Calculated properties

## SiON wet-etch step in which HF cleaves the Si-O bond of the model cluster Si(NH₂)(OH)₂-OSiH₃ in water, 3 further explicit waters, etchant at 1 mol/L, associative path
B3LYP-D4/C-PCM results
remark: this method missed its lab check; probably overstates the barrier, as another protonated group would leave first
Gibbs energy rise at 25 °C (between the two points that set ωB97M-V's barrier): 80.1 kJ/mol